DFT results

r2SCAN+rVV10 run on SnGeSi4N8 [I-4], neutral Si-on-N antisite (next to 2 Si), 28-atom cell, from the pure elements finished: formation energy E_f = 7.25 eV
GGA-PBEsol run on Ca₂Ni₄ZnP₃ [P4̄m2], neutral phosphorus-on-nickel antisite (PNi) (site 1 of 3), 30-atom cell, from the pure elements finished: formation energy E_f = 1.71 eV
GGA-PBEsol run on FeCoPt₂ [I4/mmm], neutral cobalt-on-iron antisite (CoFe), 32-atom cell, from the pure elements finished: formation energy E_f = 0.42 eV
PET-MAD-S 1.6 (machine-learned potential) run on FrPbCO₃F [P6̄m2], neutral native fluorine interstitial (Fᵢ), 28-atom cell, from the pure elements finished: formation energy E_f = -3.13 eV